Computed values

r2SCAN shifted to the HSE06 gap gives BaN3W (space group C2) a theoretical absorption onset energy minus bandgap of 0.65 eV, a direct absorption edge (α = 10 μm⁻¹) of 2.41 eV, a direct-transition absorption coefficient α(589 nm) of 0.00 per μm and an ideal solar cell efficiency η (thickness L = 0.5 μm, direct absorption) of 11.4 %.
r2SCAN gives Al4Ba2InZn3 (space group P-4m2) an enthalpy of formation of -0.29 eV per atom.
r2SCAN gives Al2Hf6Zn (space group P-62m) an average Bader charge of Hf of 0.71 e, an average Bader charge of Zn of -1.74 e and an average Bader charge of Al of -1.27 e.
r2SCAN predicts that Co3Ir3Ti2 (space group Pmmm) has a V_zz at the Ti nucleus of 1.19 ×10²¹ V/m², a (V_xx − V_yy)/V_zz at the Ti site of 0.83, a size of the Ti NMR quadrupolar coupling C_Q of 7.10 MHz and a highest zero-field quadrupole resonance frequency of the Ti nuclei of 1.41 MHz.
r2SCAN gives CoNbRhRu (space group Pmmm) an elastic stiffness constant C44 of 174 GPa, an elastic stiffness constant C55 of 153 GPa and an elastic stiffness constant C66 of 158 GPa.
r2SCAN predicts that Fe7Ge6Ta4 (space group Im-3m) has a n(Ta 5d) per atom summed over filled states of 4.1, an occupied Ta 5d band center relative to the Fermi level of -3.09 eV, a n(Fe 3d) per atom summed over filled states of 6.9, an occupied Fe 3d band center relative to the Fermi level of -2.45 eV, a n(Ge 4s) per atom summed over filled states of 1.4 and an occupied Ge 4s band center relative to the Fermi level of -9.94 eV.
r2SCAN gives La3Ni6Sb5 (space group Pmmn) a DOS at E_F with SOC of 0.64 per eV per atom.
r2SCAN shifted to the HSE06 gap predicts that F8Fr2Sb (space group C2/m) has a refractive index along the b axis at 589 nm of 1.39, a n (λ = 589 nm, E at 18° to a) of 1.40 and an index of refraction at 589 nm for light polarized 41° from the c-axis of 1.53.
r2SCAN shifted to the HSE06 gap gives NaSc2PaS6 (space group R3) a n(E ⊥ c) at 589 nm of 2.73 and a refractive index along the c axis at 589 nm of 2.71.
r2SCAN+rVV10 predicts that GaLaTe2 (space group P21/m) has a splitting of the top two valence bands of 0.20 eV.
r2SCAN+rVV10 predicts that Cl6NaNbRb (space group P-31c) has a density-of-states mass of conduction electrons of 3.3 mₑ, a conduction-band effective DOS at 300 K of 1.5e+20 cm⁻³, an energy difference from the first conduction band to the next with the same spin of 0.00 eV, an E_CBM(opposite spin) − E_CBM of 0.44 eV, a hole effective mass m_p* of 8.3 mₑ and a m_h* (DOS) of 3.9 mₑ.
r2SCAN predicts that PdRh5 (space group P4/mmm) has a rhodium 4d density of states at the Fermi energy per eV per rhodium atom of 1.46 and a palladium 4d density of states at the Fermi energy per eV per palladium atom of 1.22.
r2SCAN+rVV10 gives Br4PuSr (space group R-3m) a theoretical minimum direct band gap of 0.32 eV and a theoretical electronic band gap E_g with SOC included of 0.00 eV.
r2SCAN shifted to the HSE06 gap gives K2CdNp3O12 (space group C2/m) a direct absorption edge (α = 1 μm⁻¹) of 2.91 eV, a theoretical absorption onset energy minus bandgap of 0.00 eV, a direct absorption edge (α = 10 μm⁻¹) of 4.24 eV, a direct-transition absorption coefficient α(589 nm) of 0.00 per μm and an ideal solar cell efficiency η (thickness L = 0.5 μm, direct absorption) of 1.3 %.
r2SCAN+SOC predicts that C32H24N2O2 (space group C2) has a spin-orbit-induced spin splitting in the valence band of 0.00 meV and a conduction-band spin splitting Δ_c of 0.00 meV.
r2SCAN predicts that AsCsO6Te (space group P312) has a theoretical minimum direct band gap of 3.95 eV and a theoretical electronic band gap E_g with SOC included of 3.71 eV.